{"formula": "rhombohedral SbGa3P3As", "sg": "R3m, rhombohedral", "xc": "GFN1-xTB (tight binding)", "remark": "without LO-TO splitting", "ω_max(Γ) [1/cm]": 342}
{"formula": "NbIr3", "sg": "Pm-3m", "case": "+3% uniaxial strain along [111], other dimensions held", "xc": "DFT (PBEsol)", "remark": "without LO-TO splitting", "ω_max(Γ) [1/cm]": 175}
{"formula": "hexagonal IrGe", "sg": "P63/mmc, hexagonal", "xc": "DFT-LDA", "remark": "without LO-TO splitting", "ω_max(Γ) [1/cm]": 225}
{"formula": "hexagonal Ba2NiZnAs2", "sg": "P-6m2, hexagonal", "xc": "PET-OMat-S (machine-learned potential)", "remark": "without LO-TO splitting", "ω_max(Γ) [1/cm]": 215}
{"formula": "rhombohedral MgTaN2", "sg": "R-3m, rhombohedral", "xc": "PET-MAD-S 1.6 (machine-learned potential)", "remark": "without LO-TO splitting", "ω_max(Γ) [1/cm]": 685}
{"formula": "Pb2In2STe4", "sg": "P-3m1", "xc": "DFT-LDA", "remark": "without LO-TO splitting", "ω_max(Γ) [1/cm]": 193}
{"formula": "cubic Sr2AuP", "sg": "Fm-3m, cubic", "xc": "PET-MAD-S 1.6 (machine-learned potential)", "remark": "without LO-TO splitting", "ω_max(Γ) [1/cm]": 159}
{"formula": "trigonal ZrSnTe4", "sg": "P3m1, trigonal", "xc": "HSE06+D3(BJ)", "remark": "without LO-TO splitting", "ω_max(Γ) [1/cm]": 229}
{"formula": "Hf3TiRh4Bi4", "sg": "P-43m", "xc": "HSE06 hybrid DFT", "remark": "without LO-TO splitting", "ω_max(Γ) [1/cm]": 216}
{"formula": "monoclinic Ta3NbPd8", "sg": "C2/m, monoclinic", "xc": "r2SCAN meta-GGA", "remark": "without LO-TO splitting", "ω_max(Γ) [1/cm]": 211}
{"formula": "Sr2Cr3As2O2", "sg": "I-4m2", "xc": "DFT (PBEsol)", "remark": "without LO-TO splitting", "ω_max(Γ) [1/cm]": 501}
{"formula": "MnP-type zirconium monotelluride", "xc": "r2SCAN meta-GGA", "remark": "without LO-TO splitting", "ω_max(Γ) [1/cm]": 207}
{"formula": "Ca2HgPb", "sg": "Fm-3m", "case": "on the lattice of Ca2HgGe", "xc": "HSE06 hybrid DFT", "remark": "without LO-TO splitting", "ω_max(Γ) [1/cm]": 195}
{"formula": "monoclinic Li2MgSnS4", "sg": "P2/m, monoclinic", "case": "constrained to the Li2MgSnSe4 lattice", "xc": "PET-OMat-S (machine-learned potential)", "remark": "without LO-TO splitting", "ω_max(Γ) [1/cm]": 305}
{"formula": "orthorhombic OsPSb", "sg": "Pmn21, orthorhombic", "xc": "DFT (PBEsol)", "remark": "without LO-TO splitting", "ω_max(Γ) [1/cm]": 460}
{"formula": "Ba2InO3Br", "sg": "P4/nmm", "xc": "r2SCAN+D3(BJ)", "remark": "without LO-TO splitting", "ω_max(Γ) [1/cm]": 583}